According to PBEsol+U+V, FeOCl2 (space group #1) (element: Fe) has a mean linear-response U of 5.71 eV, a linear-response inter-site V averaged over the ligands of 0.70 eV and a d character of the VBM (PBEsol+U+V) of 0.0 %.

At the PBEsol+U+V level, CoSeO3·H2O (space group P21) (element: Co) shows a mean linear-response U of 7.82 eV, a linear-response inter-site V averaged over the ligands of 0.90 eV and a d character of the VBM (PBEsol+U+V) of 8 %.

According to PBEsol+U+V, V2SiO4 (space group Fd-3m) (element: V) has a mean linear-response U of 6.19 eV, a linear-response inter-site V averaged over the ligands of 0.87 eV and a d character of the VBM (PBEsol+U+V) of 77 %.

According to PBEsol+U+V, Fe2(SO4)2(OH)·H2O (space group #1) (element: Fe) has a mean linear-response U of 7.19 eV, a linear-response inter-site V averaged over the ligands of 1.19 eV and a d character of the VBM (PBEsol+U+V) of 12 %.

According to PBEsol+U+V, Fe(SO4)F (space group #15) (element: Fe) has a mean linear-response U of 6.82 eV, a linear-response inter-site V averaged over the ligands of 1.59 eV and a d character of the VBM (PBEsol+U+V) of 2 %.

At the PBEsol+U+V level, Na2CoTcO4 (space group #10) (element: Tc) shows a mean linear-response U of 4.42 eV, a linear-response inter-site V averaged over the ligands of 0.92 eV and a d character of the VBM (PBEsol+U+V) of 24 %.

According to PBEsol+U+V, CoMnSe2 (space group #164) (element: Co) has a mean linear-response U of 6.46 eV, a linear-response inter-site V averaged over the ligands of 0.32 eV and a d character of the VBM (PBEsol+U+V) of 9 %.

At the PBEsol+U+V level, CoMn2F6 (space group #10) (element: Mn) shows a mean linear-response U of 5.28 eV, a linear-response inter-site V averaged over the ligands of 0.76 eV and a d character of the VBM (PBEsol+U+V) of 51 %.